thermal ALD of NiSi2 on Si-terminated NiSi2(111) from Ni(PF3)4, then Si2H6, doses: 10 Pa for 2 s then 100 Pa for 10 s, with 5 s purges by a mean-field microkinetic model on optB88-vdW//rev-vdW-DF2 (worse than guessing on published processes) (remark: this model missed its lab check; no growth of NiSi2; that may be false, as this functional puts deposition too far uphill) -> net number of Ni atoms deposited per unit area per cycle at 200 °C 0.00 atoms/nm², net number of Si atoms deposited per unit area per cycle at 200 °C 0.00 atoms/nm², net number of Ni atoms deposited per unit area per cycle at 300 °C 0.00 atoms/nm², net number of Si atoms deposited per unit area per cycle at 300 °C 0.00 atoms/nm², net number of Ni atoms deposited per unit area per cycle at 400 °C 0.00 atoms/nm², net number of Si atoms deposited per unit area per cycle at 400 °C 0.00 atoms/nm²